First-principles data

alpha-quartz silica, interstitial H complexed with an O interstitial (H_i–O_i), charge 0, spin 1/2, about C1 symmetry, nucleus: O with 1 H at 0.98 Å and 1 Si at 1.95 Å, part of the defect and with the most spin by HSE06 → net p spin on the atom (in its PAW sphere) 0.618 electrons